Computed values

Compound & Symmetry & System & Method & Remark & Result \\
\hline
AgCuGeTe$_{4}$Zn & #82 & (001) biaxial strain, ε = -1.5% & PBEsol & - & lowest optical phonon frequency at Γ (imaginary shown as negative) 39.41 cm-1 \\
SSe$_{3}$Zn$_{4}$ & #47 & - & PET-MAD-S 1.6 (machine-learned potential) & - & lowest optical phonon frequency at Γ (imaginary shown as negative) -55.45 cm-1 \\
NiPdPt$_{8}$ & #83 & under biaxial strain of +1.6% in the (001) plane, other dimensions fixed & CHGNet 0.3.0 (machine-learned potential) & without LO-TO splitting & ω$_{max}$(Γ) 142 cm-1 \\
BaO$_{3}$Pd & #12 & - & MACE-MPA-0 (machine-learned potential) & - & bulk modulus B$_{0}$ 64 GPa \\
Au$_{2}$CoSc$_{3}$ & #123 & - & HSE06 & - & volume per atom 18.5 Å3/atom \\
RhTa$_{3}$ & #223 & - & MS2 & - & E$_{f}$ -0.33 eV/atom \\
MgSnSe2 & R-3m & - & LDA & - & volume per atom 23.5 Å3/atom \\
Cr$_{2}$W & #69 & - & revTPSS & - & calculated bandgap energy 0.00 eV \\
HfNi2Si2 & I4/mmm & +1% uniaxial strain along [001] & PBEsol & - & ρ$_{ph}$(300 K) in the ab plane 15.31 μΩ-cm; ρ$_{ph}$(300 K) along c 8.379 μΩ-cm; e-ph coupling constant 0.281; electronic mean free path at room temperature 8.874 nm \\
epsilon1-Cu$_{3}$Ge & #59 & (001) biaxial strain, ε = +0.75% & r2SCAN & - & lowest optical phonon frequency at Γ (imaginary shown as negative) 105.3 cm-1 \\
YAgSSe & P21 & - & r²SCAN+D3(BJ)-ATM & - & total (electronic + ionic) dielectric constant 16.6 \\
BaSiN2 & Cmce & - & r2SCAN & - & E$_{f}$ -1.37 eV/atom \\